Relaxed structures from a DFT study of these cases:
- a 2-atom In cluster on bare cubic TaN(100), distorted
- a single In adatom on bare cubic TaN(100), distorted
- a 3-atom In cluster on bare cubic TaN(100), distorted
- a 4-atom In cluster on bare cubic TaN(100), distorted
- a 5-atom In cluster on bare cubic TaN(100), distorted
- a 6-atom In cluster on bare cubic TaN(100), distorted

They can include metastable forms and reference structures, such as a clean host or a free molecule. Learned potentials proposed many of the starting structures, and made any amorphous part.

A slab (In5N48Ta48), relaxed in PBEsol with the first 32 atoms held:
101
Lattice="12.4087 0 0 0 12.4087 0 0 0 23.4" pbc="T T F"
N 0 0 2
N 3.102 0 2
N 6.204 0 2
N 9.307 0 2
Ta 1.551 1.551 2
Ta 4.653 1.551 2
Ta 7.755 1.551 2
Ta 10.858 1.551 2
N 0 3.102 2
N 3.102 3.102 2
N 6.204 3.102 2
N 9.307 3.102 2
Ta 1.551 4.653 2
Ta 4.653 4.653 2
Ta 7.755 4.653 2
Ta 10.858 4.653 2
N 0 6.204 2
N 3.102 6.204 2
N 6.204 6.204 2
N 9.307 6.204 2
Ta 1.551 7.755 2
Ta 4.653 7.755 2
Ta 7.755 7.755 2
Ta 10.858 7.755 2
N 0 9.306 2
N 3.102 9.306 2
N 6.204 9.306 2
N 9.307 9.306 2
Ta 1.551 10.858 2
Ta 4.653 10.858 2
Ta 7.755 10.858 2
Ta 10.858 10.858 2
Ta 2.945 0.008 4.148
Ta 9.155 0.011 4.146
N 4.643 1.382 4.101
N 10.848 1.392 4.126
N 1.554 1.73 4.112
N 7.754 1.723 4.103
Ta 9.458 3.116 4.121
N 1.553 4.485 4.12
N 7.757 4.495 4.101
N 4.635 4.831 4.1
N 10.85 4.826 4.122
Ta 2.936 6.205 4.123
Ta 9.139 6.208 4.13
N 4.643 7.591 4.114
N 10.853 7.586 4.121
N 1.546 7.926 4.12
N 7.763 7.936 4.105
N 1.554 10.695 4.114
N 7.76 10.691 4.116
N 4.643 11.029 4.12
N 10.851 11.031 4.119
Ta 0.117 0.015 4.202
Ta 6.325 0.013 4.215
Ta 3.256 3.111 4.161
Ta 6.062 3.118 4.171
Ta 12.282 3.112 4.234
Ta 0.123 6.2 4.225
Ta 6.336 6.207 4.165
Ta 3.251 9.303 4.153
Ta 6.083 9.298 4.226
Ta 9.46 9.301 4.152
Ta 12.293 9.298 4.215
Ta 7.721 1.431 6.24
Ta 1.509 1.521 6.202
Ta 4.707 1.581 6.249
Ta 4.701 10.845 6.206
Ta 10.924 10.829 6.21
Ta 1.482 10.86 6.207
Ta 7.701 10.863 6.198
Ta 10.954 1.596 6.27
N 9.286 3.106 6.259
Ta 4.695 4.547 6.282
Ta 10.975 4.584 6.259
Ta 1.488 4.653 6.253
Ta 7.677 4.726 6.288
N 3.111 6.223 6.25
N 9.322 6.21 6.277
Ta 7.67 7.749 6.253
Ta 1.464 7.78 6.252
Ta 10.924 7.835 6.254
Ta 4.698 7.865 6.263
N 3.085 3.059 6.394
N 6.281 3.064 6.376
N 6.11 6.223 6.371
N 9.305 9.327 6.41
N 3.087 9.351 6.422
N 3.092 12.4 6.425
N 9.327 12.376 6.395
N 12.381 6.215 6.527
N 0.078 3.08 6.62
N 6.228 9.349 6.603
N 6.176 12.376 6.573
N 12.394 12.407 6.606
N 0.018 9.332 6.666
In 3.067 6.18 8.634
In 9.291 3.075 8.663
In 9.357 6.255 8.722
In 6.167 3.037 8.848
In 6.169 6.162 8.857

A slab (In5N48Ta48), relaxed in PBEsol with the first 32 atoms held:
101
Lattice="12.4087 0 0 0 12.4087 0 0 0 23.4" pbc="T T F"
N 0 0 2
N 3.102 0 2
N 6.204 0 2
N 9.307 0 2
Ta 1.551 1.551 2
Ta 4.653 1.551 2
Ta 7.755 1.551 2
Ta 10.858 1.551 2
N 0 3.102 2
N 3.102 3.102 2
N 6.204 3.102 2
N 9.307 3.102 2
Ta 1.551 4.653 2
Ta 4.653 4.653 2
Ta 7.755 4.653 2
Ta 10.858 4.653 2
N 0 6.204 2
N 3.102 6.204 2
N 6.204 6.204 2
N 9.307 6.204 2
Ta 1.551 7.755 2
Ta 4.653 7.755 2
Ta 7.755 7.755 2
Ta 10.858 7.755 2
N 0 9.306 2
N 3.102 9.306 2
N 6.204 9.306 2
N 9.307 9.306 2
Ta 1.551 10.858 2
Ta 4.653 10.858 2
Ta 7.755 10.858 2
Ta 10.858 10.858 2
Ta 9.153 0.011 4.13
N 4.66 1.377 4.114
N 10.864 1.391 4.095
N 1.535 1.726 4.091
N 7.766 1.723 4.119
Ta 9.474 3.108 4.13
N 1.566 4.487 4.1
N 7.759 4.485 4.103
N 4.638 4.816 4.116
N 10.85 4.846 4.101
N 4.651 7.597 4.119
N 10.859 7.589 4.115
N 1.553 7.933 4.116
N 7.761 7.931 4.116
Ta 9.464 9.315 4.148
N 1.566 10.686 4.089
N 7.776 10.691 4.113
N 4.643 11.042 4.113
N 10.85 11.031 4.099
Ta 0.144 -0.001 4.167
Ta 2.949 0.009 4.185
Ta 3.243 3.092 4.158
Ta 6.087 3.1 4.199
Ta 12.253 3.115 4.155
Ta 0.132 6.194 4.224
Ta 2.951 6.21 4.163
Ta 6.324 6.202 4.202
Ta 9.156 6.199 4.168
Ta 3.255 9.317 4.16
Ta 6.083 9.327 4.195
Ta 12.282 9.326 4.206
Ta 6.345 12.407 4.221
Ta 1.613 1.479 6.247
Ta 4.679 1.549 6.198
Ta 4.712 4.666 6.204
Ta 10.92 4.687 6.244
Ta 1.529 7.74 6.206
Ta 4.712 7.741 6.211
Ta 7.688 7.717 6.206
Ta 10.912 7.774 6.197
Ta 10.907 10.75 6.247
Ta 4.685 10.829 6.204
N 9.336 0.027 6.267
N 12.347 0.035 6.333
Ta 7.627 1.482 6.261
Ta 10.892 1.668 6.311
N 0.067 3.107 6.33
N 9.271 3.112 6.27
Ta 1.515 4.729 6.265
Ta 7.694 4.736 6.261
Ta 1.512 10.901 6.27
Ta 7.669 10.91 6.272
N 3.137 3.117 6.408
N 9.309 6.24 6.426
N 3.116 9.293 6.446
N 9.294 9.279 6.385
N 6.188 3.103 6.514
N 3.114 6.218 6.478
N 0.042 9.273 6.537
N 3.144 12.381 6.469
N 6.174 6.218 6.643
N 12.398 6.249 6.577
N 6.214 9.301 6.573
N 6.119 12.394 6.59
In 0.403 3.254 8.746
In 9.016 3.367 8.672
In 9.182 12.147 8.669
In 0.206 12.219 8.745
In 10.815 1.668 10.205

A slab (In5N48Ta48), relaxed in PBEsol with the first 32 atoms held:
101
Lattice="12.4087 0 0 0 12.4087 0 0 0 23.4" pbc="T T F"
N 0 0 2
N 3.102 0 2
N 6.204 0 2
N 9.307 0 2
Ta 1.551 1.551 2
Ta 4.653 1.551 2
Ta 7.755 1.551 2
Ta 10.858 1.551 2
N 0 3.102 2
N 3.102 3.102 2
N 6.204 3.102 2
N 9.307 3.102 2
Ta 1.551 4.653 2
Ta 4.653 4.653 2
Ta 7.755 4.653 2
Ta 10.858 4.653 2
N 0 6.204 2
N 3.102 6.204 2
N 6.204 6.204 2
N 9.307 6.204 2
Ta 1.551 7.755 2
Ta 4.653 7.755 2
Ta 7.755 7.755 2
Ta 10.858 7.755 2
N 0 9.306 2
N 3.102 9.306 2
N 6.204 9.306 2
N 9.307 9.306 2
Ta 1.551 10.858 2
Ta 4.653 10.858 2
Ta 7.755 10.858 2
Ta 10.858 10.858 2
Ta 9.143 0 4.129
N 4.635 1.381 4.102
N 10.854 1.383 4.106
N 1.571 1.708 4.117
N 7.767 1.737 4.101
N 1.555 4.493 4.121
N 7.752 4.484 4.119
N 4.644 4.825 4.119
N 10.856 4.824 4.119
Ta 9.15 6.205 4.14
N 4.63 7.582 4.09
N 10.831 7.592 4.117
N 1.563 7.939 4.112
N 7.764 7.918 4.102
Ta 9.452 9.32 4.129
N 1.542 10.683 4.114
N 7.743 10.698 4.097
N 4.67 11.029 4.087
N 10.85 11.025 4.123
Ta 6.36 0.012 4.158
Ta 3.258 3.103 4.157
Ta 6.077 3.086 4.227
Ta 9.457 3.096 4.158
Ta 12.296 3.097 4.206
Ta 0.116 6.225 4.194
Ta 2.941 6.212 4.155
Ta 6.319 6.221 4.214
Ta 3.256 9.317 4.18
Ta 6.061 9.3 4.174
Ta 12.27 9.304 4.223
Ta 0.116 12.406 4.202
Ta 2.957 12.394 4.152
Ta 1.478 1.568 6.206
Ta 1.483 4.63 6.213
Ta 4.687 4.639 6.208
Ta 10.93 4.605 6.209
Ta 7.692 4.681 6.199
Ta 1.518 7.733 6.202
Ta 1.516 10.846 6.198
Ta 4.604 10.783 6.242
N 9.347 0.004 6.268
Ta 4.698 1.617 6.263
Ta 7.675 1.578 6.252
Ta 10.927 1.634 6.262
Ta 7.698 7.64 6.253
Ta 4.706 7.781 6.269
Ta 10.955 7.807 6.276
N 6.268 9.335 6.344
N 9.28 9.329 6.267
Ta 10.985 10.781 6.259
Ta 7.726 10.971 6.316
N 6.134 12.403 6.34
N 3.062 0.011 6.392
N 9.303 3.137 6.403
N 3.082 6.187 6.431
N 9.319 6.173 6.371
N 3.097 3.112 6.46
N 3.071 9.276 6.457
N 0.011 12.404 6.52
N 6.217 3.146 6.583
N 6.16 6.167 6.567
N 12.397 6.197 6.572
N 0.085 9.29 6.61
N 0.03 3.115 6.668
In 9.496 0.375 8.666
In 9.392 8.968 8.665
In 5.844 0.158 8.76
In 5.987 9.126 8.757
In 7.854 10.946 10.202

A slab (In5N48Ta48, net moment 0.4 μB), relaxed in r2SCAN+rVV10 with the first 32 atoms held:
101
Lattice="12.4087 0 0 0 12.4087 0 0 0 23.4" pbc="T T F"
N 0 0 2
N 3.102 0 2
N 6.204 0 2
N 9.307 0 2
Ta 1.551 1.551 2
Ta 4.653 1.551 2
Ta 7.755 1.551 2
Ta 10.858 1.551 2
N 0 3.102 2
N 3.102 3.102 2
N 6.204 3.102 2
N 9.307 3.102 2
Ta 1.551 4.653 2
Ta 4.653 4.653 2
Ta 7.755 4.653 2
Ta 10.858 4.653 2
N 0 6.204 2
N 3.102 6.204 2
N 6.204 6.204 2
N 9.307 6.204 2
Ta 1.551 7.755 2
Ta 4.653 7.755 2
Ta 7.755 7.755 2
Ta 10.858 7.755 2
N 0 9.306 2
N 3.102 9.306 2
N 6.204 9.306 2
N 9.307 9.306 2
Ta 1.551 10.858 2
Ta 4.653 10.858 2
Ta 7.755 10.858 2
Ta 10.858 10.858 2
Ta 2.901 0.004 4.148
Ta 9.153 -0.001 4.128
N 4.624 1.357 4.103
N 1.558 1.747 4.124
N 7.753 1.716 4.109
Ta 9.462 3.111 4.11
N 1.564 4.465 4.126
N 7.758 4.483 4.113
N 4.623 4.84 4.094
N 10.848 4.823 4.139
Ta 2.899 6.202 4.118
Ta 9.133 6.204 4.122
N 4.636 7.565 4.107
N 10.845 7.586 4.135
N 1.56 7.933 4.135
N 7.771 7.941 4.108
Ta 9.473 9.315 4.124
N 1.567 10.674 4.104
N 7.749 10.683 4.131
N 4.622 11.039 4.146
Ta 0.129 0.013 4.222
N 10.846 1.383 4.151
Ta 3.291 3.1 4.162
Ta 6.05 3.108 4.191
Ta 0.136 6.197 4.237
Ta 6.343 6.203 4.196
Ta 3.283 9.298 4.157
N 10.859 11.037 4.161
Ta 6.303 0.007 4.265
Ta 12.283 3.111 4.284
Ta 6.069 9.293 4.25
Ta 12.304 9.296 4.261
Ta 1.515 1.541 6.215
N 9.264 3.098 6.243
N 3.089 6.225 6.235
Ta 1.458 10.829 6.218
Ta 10.948 10.793 6.247
Ta 4.722 10.878 6.233
Ta 7.666 10.901 6.222
Ta 7.694 1.4 6.258
Ta 4.751 1.54 6.274
Ta 10.984 1.657 6.313
Ta 10.978 4.545 6.289
Ta 4.718 4.559 6.298
Ta 1.463 4.653 6.274
Ta 7.652 4.76 6.323
N 9.337 6.209 6.259
Ta 7.64 7.68 6.275
Ta 1.431 7.823 6.281
Ta 4.683 7.862 6.268
Ta 10.952 7.875 6.283
N 3.115 3.057 6.374
N 6.286 3.064 6.419
N 6.062 6.225 6.431
N 9.296 9.327 6.357
N 3.095 9.361 6.412
N 3.081 12.4 6.413
N 9.325 12.375 6.362
N 12.365 6.216 6.53
N 12.38 0.009 6.605
N 6.237 9.331 6.618
N 0.12 3.084 6.715
N 6.169 12.368 6.72
N 0.024 9.344 6.821
In 9.269 3.083 8.649
In 3.051 6.157 8.616
In 9.364 6.286 8.703
In 6.139 3.027 8.899
In 6.142 6.152 8.928

A slab (In5N48Ta48), relaxed in RPBE with the first 32 atoms held:
101
Lattice="12.4087 0 0 0 12.4087 0 0 0 23.4" pbc="T T F"
N 0 0 2
N 3.102 0 2
N 6.204 0 2
N 9.307 0 2
Ta 1.551 1.551 2
Ta 4.653 1.551 2
Ta 7.755 1.551 2
Ta 10.858 1.551 2
N 0 3.102 2
N 3.102 3.102 2
N 6.204 3.102 2
N 9.307 3.102 2
Ta 1.551 4.653 2
Ta 4.653 4.653 2
Ta 7.755 4.653 2
Ta 10.858 4.653 2
N 0 6.204 2
N 3.102 6.204 2
N 6.204 6.204 2
N 9.307 6.204 2
Ta 1.551 7.755 2
Ta 4.653 7.755 2
Ta 7.755 7.755 2
Ta 10.858 7.755 2
N 0 9.306 2
N 3.102 9.306 2
N 6.204 9.306 2
N 9.307 9.306 2
Ta 1.551 10.858 2
Ta 4.653 10.858 2
Ta 7.755 10.858 2
Ta 10.858 10.858 2
N 4.648 4.825 4.134
N 7.765 7.929 4.143
Ta 2.932 0.006 4.192
Ta 9.177 0.009 4.179
N 4.626 1.386 4.153
N 10.853 1.403 4.188
N 1.553 1.732 4.155
N 7.753 1.706 4.169
Ta 3.26 3.116 4.209
Ta 9.438 3.109 4.166
N 1.551 4.494 4.169
N 7.754 4.496 4.153
N 10.848 4.809 4.173
Ta 2.943 6.202 4.165
Ta 9.153 6.203 4.171
N 4.652 7.586 4.156
N 10.844 7.6 4.181
N 1.56 7.91 4.17
Ta 3.256 9.296 4.208
Ta 9.449 9.308 4.183
N 1.567 10.694 4.16
N 7.754 10.707 4.171
N 4.629 11.023 4.169
N 10.856 11.018 4.184
Ta 0.111 0.009 4.256
Ta 6.294 0.014 4.297
Ta 6.075 3.108 4.256
Ta 12.294 3.112 4.328
Ta 0.11 6.204 4.289
Ta 6.332 6.206 4.253
Ta 6.089 9.296 4.301
Ta 12.323 9.295 4.285
Ta 1.505 1.542 6.298
N 3.088 6.221 6.343
Ta 1.465 10.82 6.316
Ta 10.954 10.798 6.324
Ta 4.718 10.878 6.311
Ta 7.679 10.897 6.305
Ta 7.688 1.433 6.357
Ta 4.728 1.518 6.355
Ta 10.963 1.612 6.388
N 9.276 3.096 6.362
Ta 1.479 4.622 6.358
Ta 4.712 4.583 6.396
Ta 10.962 4.568 6.373
Ta 7.679 4.733 6.427
N 9.337 6.211 6.36
Ta 7.673 7.716 6.363
Ta 1.453 7.826 6.361
Ta 4.694 7.839 6.369
Ta 10.953 7.857 6.37
N 3.111 3.057 6.483
N 6.113 6.224 6.54
N 9.301 9.33 6.474
N 3.103 9.353 6.531
N 3.074 12.397 6.518
N 9.332 12.381 6.457
N 6.255 3.065 6.554
N 12.393 6.213 6.634
N 12.393 0 6.74
N 6.229 9.338 6.735
N 0.079 3.08 6.828
N 6.181 12.372 6.846
N 0.018 9.334 6.956
In 9.305 3.031 8.921
In 3.022 6.132 8.867
In 9.43 6.296 8.965
In 6.071 3.056 9.17
In 6.194 6.287 9.174

A slab (In5N48Ta48, net moment 0.6 μB), relaxed in r2SCAN+rVV10 with the first 32 atoms held:
101
Lattice="12.4087 0 0 0 12.4087 0 0 0 23.4" pbc="T T F"
N 0 0 2
N 3.102 0 2
N 6.204 0 2
N 9.307 0 2
Ta 1.551 1.551 2
Ta 4.653 1.551 2
Ta 7.755 1.551 2
Ta 10.858 1.551 2
N 0 3.102 2
N 3.102 3.102 2
N 6.204 3.102 2
N 9.307 3.102 2
Ta 1.551 4.653 2
Ta 4.653 4.653 2
Ta 7.755 4.653 2
Ta 10.858 4.653 2
N 0 6.204 2
N 3.102 6.204 2
N 6.204 6.204 2
N 9.307 6.204 2
Ta 1.551 7.755 2
Ta 4.653 7.755 2
Ta 7.755 7.755 2
Ta 10.858 7.755 2
N 0 9.306 2
N 3.102 9.306 2
N 6.204 9.306 2
N 9.307 9.306 2
Ta 1.551 10.858 2
Ta 4.653 10.858 2
Ta 7.755 10.858 2
Ta 10.858 10.858 2
N 4.617 1.359 4.104
N 10.855 1.371 4.108
N 1.6 1.709 4.131
N 7.786 1.755 4.121
Ta 3.295 3.105 4.145
Ta 9.478 3.095 4.132
N 1.567 4.463 4.12
N 7.747 4.474 4.129
N 4.636 4.84 4.137
Ta 2.899 6.205 4.147
Ta 9.132 6.194 4.12
N 4.59 7.567 4.092
N 10.822 7.576 4.128
N 1.568 7.95 4.132
N 7.772 7.922 4.109
Ta 9.461 9.321 4.118
N 1.522 10.657 4.12
N 7.731 10.69 4.097
N 4.699 11.041 4.075
N 10.853 11.031 4.14
Ta 2.935 12.37 4.146
Ta 9.13 12.404 4.131
Ta 6.382 0.027 4.17
Ta 12.302 3.092 4.248
N 10.855 4.827 4.161
Ta 0.124 6.216 4.215
Ta 3.267 9.33 4.192
Ta 6.047 9.284 4.186
Ta 0.133 12.404 4.231
Ta 6.072 3.087 4.265
Ta 6.302 6.223 4.26
Ta 12.259 9.294 4.268
Ta 1.458 1.568 6.224
Ta 1.465 4.615 6.22
Ta 4.698 4.638 6.225
Ta 10.968 4.579 6.244
Ta 7.686 4.729 6.216
Ta 1.51 7.732 6.22
Ta 1.494 10.843 6.21
Ta 4.569 10.754 6.239
N 9.375 0.006 6.267
Ta 4.752 1.61 6.282
Ta 7.642 1.559 6.282
Ta 10.949 1.658 6.279
N 9.313 6.185 6.338
Ta 7.65 7.65 6.274
Ta 4.761 7.743 6.298
Ta 10.969 7.838 6.302
N 9.269 9.345 6.26
Ta 11.004 10.75 6.282
N 3.061 0.009 6.374
N 3.111 3.101 6.436
N 9.304 3.151 6.356
N 3.078 6.182 6.413
N 6.276 9.378 6.354
Ta 7.741 11.035 6.37
N 6.103 12.364 6.355
N 3.072 9.25 6.458
N 6.244 3.17 6.62
N 12.384 6.197 6.6
N 12.403 12.396 6.554
N 6.152 6.141 6.669
N 0.114 9.285 6.692
N 0.055 3.11 6.772
In 9.465 0.508 8.685
In 9.348 8.892 8.663
In 5.783 0.156 8.798
In 5.951 9.133 8.781
In 7.885 10.973 10.081

A slab (In5N48Ta48), relaxed in RPBE with the first 32 atoms held:
101
Lattice="12.4087 0 0 0 12.4087 0 0 0 23.4" pbc="T T F"
N 0 0 2
N 3.102 0 2
N 6.204 0 2
N 9.307 0 2
Ta 1.551 1.551 2
Ta 4.653 1.551 2
Ta 7.755 1.551 2
Ta 10.858 1.551 2
N 0 3.102 2
N 3.102 3.102 2
N 6.204 3.102 2
N 9.307 3.102 2
Ta 1.551 4.653 2
Ta 4.653 4.653 2
Ta 7.755 4.653 2
Ta 10.858 4.653 2
N 0 6.204 2
N 3.102 6.204 2
N 6.204 6.204 2
N 9.307 6.204 2
Ta 1.551 7.755 2
Ta 4.653 7.755 2
Ta 7.755 7.755 2
Ta 10.858 7.755 2
N 0 9.306 2
N 3.102 9.306 2
N 6.204 9.306 2
N 9.307 9.306 2
Ta 1.551 10.858 2
Ta 4.653 10.858 2
Ta 7.755 10.858 2
Ta 10.858 10.858 2
N 7.76 1.726 4.149
N 4.632 7.589 4.126
N 7.751 10.699 4.148
N 4.656 11.027 4.124
Ta 6.337 0.009 4.248
Ta 9.151 0.002 4.166
N 4.644 1.387 4.152
N 10.851 1.389 4.168
N 1.567 1.706 4.165
Ta 3.252 3.104 4.2
Ta 9.449 3.092 4.198
N 1.56 4.494 4.176
N 7.753 4.496 4.173
N 4.652 4.821 4.169
N 10.852 4.814 4.175
Ta 2.946 6.207 4.194
Ta 9.165 6.212 4.177
N 10.846 7.597 4.179
N 1.56 7.93 4.155
N 7.756 7.919 4.156
Ta 3.258 9.314 4.223
Ta 9.449 9.306 4.165
N 1.547 10.688 4.163
N 10.846 11.011 4.182
Ta 2.953 12.403 4.187
Ta 6.088 3.086 4.322
Ta 12.316 3.096 4.276
Ta 0.112 6.216 4.267
Ta 6.307 6.229 4.305
Ta 6.07 9.305 4.268
Ta 12.281 9.301 4.319
Ta 0.102 12.407 4.273
Ta 1.467 1.6 6.31
Ta 1.47 4.603 6.325
Ta 4.699 4.636 6.313
Ta 10.952 4.583 6.317
Ta 7.684 4.673 6.302
Ta 1.512 7.737 6.296
Ta 1.511 10.838 6.292
N 9.333 12.406 6.347
Ta 4.701 1.616 6.385
Ta 7.683 1.573 6.357
Ta 10.945 1.639 6.381
N 9.325 6.173 6.447
Ta 7.705 7.649 6.358
Ta 4.736 7.775 6.403
Ta 10.962 7.822 6.401
N 9.282 9.321 6.355
Ta 4.662 10.793 6.356
Ta 10.986 10.772 6.38
Ta 7.693 10.943 6.414
N 3.066 0.011 6.451
N 6.14 0.012 6.515
N 9.305 3.13 6.505
N 3.083 6.187 6.505
N 3.097 9.285 6.545
N 6.272 9.314 6.536
N 3.101 3.114 6.582
N 12.399 6.195 6.717
N 0.014 12.406 6.651
N 6.223 3.135 6.772
N 6.173 6.165 6.755
N 0.099 9.293 6.803
N 0.029 3.113 6.94
In 9.51 0.28 8.901
In 9.415 9.016 8.912
In 5.723 0.165 9.053
In 5.86 9.058 9.09
In 7.774 10.92 10.72

A slab (In6N48Ta48), relaxed in PBEsol with the first 32 atoms held:
102
Lattice="12.4087 0 0 0 12.4087 0 0 0 23.4" pbc="T T F"
N 0 0 2
N 3.102 0 2
N 6.204 0 2
N 9.307 0 2
Ta 1.551 1.551 2
Ta 4.653 1.551 2
Ta 7.755 1.551 2
Ta 10.858 1.551 2
N 0 3.102 2
N 3.102 3.102 2
N 6.204 3.102 2
N 9.307 3.102 2
Ta 1.551 4.653 2
Ta 4.653 4.653 2
Ta 7.755 4.653 2
Ta 10.858 4.653 2
N 0 6.204 2
N 3.102 6.204 2
N 6.204 6.204 2
N 9.307 6.204 2
Ta 1.551 7.755 2
Ta 4.653 7.755 2
Ta 7.755 7.755 2
Ta 10.858 7.755 2
N 0 9.306 2
N 3.102 9.306 2
N 6.204 9.306 2
N 9.307 9.306 2
Ta 1.551 10.858 2
Ta 4.653 10.858 2
Ta 7.755 10.858 2
Ta 10.858 10.858 2
Ta 0.157 0.002 4.126
Ta 6.37 0.003 4.134
N 4.662 1.383 4.114
N 10.867 1.382 4.102
N 1.543 1.718 4.115
N 7.745 1.72 4.102
Ta 6.045 3.099 4.126
Ta 12.245 3.099 4.134
N 1.543 4.486 4.122
N 7.748 4.487 4.109
N 4.657 4.817 4.123
N 10.866 4.825 4.101
Ta 6.352 6.197 4.148
N 4.659 7.59 4.116
N 10.862 7.592 4.122
N 1.547 7.92 4.117
N 7.749 7.919 4.121
Ta 12.263 9.313 4.147
N 1.548 10.693 4.124
N 7.746 10.685 4.101
N 4.662 11.026 4.121
N 10.865 11.022 4.11
Ta 2.986 0 4.23
Ta 9.175 0.005 4.172
Ta 3.219 3.102 4.227
Ta 9.437 3.096 4.172
Ta 0.15 6.198 4.151
Ta 2.989 6.194 4.213
Ta 9.189 6.196 4.22
Ta 3.217 9.317 4.211
Ta 6.051 9.312 4.151
Ta 9.423 9.315 4.22
Ta 1.65 1.5 6.247
Ta 4.553 1.595 6.247
Ta 7.8 4.758 6.249
Ta 1.616 7.73 6.213
Ta 7.812 7.746 6.208
Ta 4.587 7.77 6.212
Ta 10.799 7.767 6.208
Ta 10.811 10.749 6.249
Ta 7.85 1.496 6.292
Ta 10.764 1.609 6.293
N 0.005 3.106 6.287
N 6.216 3.104 6.27
Ta 4.563 4.646 6.266
Ta 1.615 4.718 6.258
Ta 10.78 4.654 6.254
Ta 4.592 10.799 6.256
Ta 1.642 10.877 6.267
Ta 7.834 10.852 6.253
N 6.203 12.404 6.288
N 12.393 12.406 6.271
N 9.243 3.149 6.41
N -0.001 6.227 6.408
N 6.19 6.238 6.406
N 0.016 9.273 6.401
N 6.202 9.283 6.406
N 9.37 12.362 6.409
N 3.052 3.118 6.562
N 3.124 6.221 6.649
N 9.328 6.24 6.61
N 3.079 9.291 6.634
N 9.284 9.269 6.615
N 3.155 12.393 6.571
In 6.18 3.14 8.69
In 0.063 3.177 8.722
In 6.145 12.334 8.725
In 0.023 12.371 8.691
In 9.32 0.015 8.927
In 9.294 3.087 8.93

A slab (In6N48Ta48), relaxed in PBEsol with the first 32 atoms held:
102
Lattice="12.4087 0 0 0 12.4087 0 0 0 23.4" pbc="T T F"
N 0 0 2
N 3.102 0 2
N 6.204 0 2
N 9.307 0 2
Ta 1.551 1.551 2
Ta 4.653 1.551 2
Ta 7.755 1.551 2
Ta 10.858 1.551 2
N 0 3.102 2
N 3.102 3.102 2
N 6.204 3.102 2
N 9.307 3.102 2
Ta 1.551 4.653 2
Ta 4.653 4.653 2
Ta 7.755 4.653 2
Ta 10.858 4.653 2
N 0 6.204 2
N 3.102 6.204 2
N 6.204 6.204 2
N 9.307 6.204 2
Ta 1.551 7.755 2
Ta 4.653 7.755 2
Ta 7.755 7.755 2
Ta 10.858 7.755 2
N 0 9.306 2
N 3.102 9.306 2
N 6.204 9.306 2
N 9.307 9.306 2
Ta 1.551 10.858 2
Ta 4.653 10.858 2
Ta 7.755 10.858 2
Ta 10.858 10.858 2
Ta 9.146 0.005 4.136
N 4.671 1.381 4.094
N 10.848 1.385 4.118
N 1.544 1.72 4.114
N 7.74 1.716 4.092
Ta 9.446 3.092 4.139
N 1.565 4.477 4.111
N 7.757 4.492 4.109
N 4.628 4.827 4.091
N 10.832 4.81 4.12
Ta 9.146 6.206 4.122
N 4.647 7.587 4.117
N 10.854 7.59 4.121
N 1.544 7.92 4.119
N 7.745 7.923 4.114
N 1.566 10.701 4.115
N 7.764 10.674 4.092
N 4.639 11.026 4.101
N 10.843 11.025 4.11
Ta 0.108 0 4.197
Ta 2.96 0.011 4.156
Ta 3.255 3.095 4.177
Ta 6.067 3.117 4.179
Ta 12.274 3.103 4.213
Ta 0.111 6.192 4.188
Ta 2.942 6.204 4.153
Ta 6.326 6.19 4.213
Ta 3.25 9.305 4.163
Ta 6.08 9.316 4.227
Ta 9.453 9.302 4.164
Ta 12.286 9.313 4.205
Ta 6.36 12.399 4.162
Ta 1.52 1.569 6.198
Ta 4.594 1.6 6.248
Ta 1.524 4.653 6.199
Ta 7.662 7.7 6.249
Ta 1.498 7.795 6.208
Ta 4.66 7.773 6.205
Ta 1.495 10.837 6.208
N 9.36 0.011 6.28
Ta 7.72 1.433 6.304
Ta 10.971 1.64 6.264
N 9.271 3.102 6.284
Ta 4.696 4.626 6.269
Ta 10.97 4.586 6.275
Ta 7.668 4.762 6.282
N 9.354 6.195 6.259
Ta 10.946 7.836 6.261
Ta 4.693 10.807 6.263
Ta 7.689 10.841 6.253
Ta 10.925 10.79 6.268
N 6.136 0.004 6.351
N 6.252 3.066 6.36
N 3.074 6.22 6.429
N 9.297 9.279 6.371
N 3.063 12.397 6.41
N 0.015 0.01 6.516
N 3.074 3.121 6.468
N 0.021 6.212 6.516
N 6.106 6.234 6.537
N 3.097 9.306 6.489
N 0.093 3.107 6.622
N 6.213 9.267 6.566
N 0.037 9.313 6.675
In 9.342 6.438 8.648
In 9.427 3.39 8.709
In 9.408 11.934 8.692
In 5.948 3.24 8.778
In 5.888 12.232 8.78
In 7.885 1.483 10.241
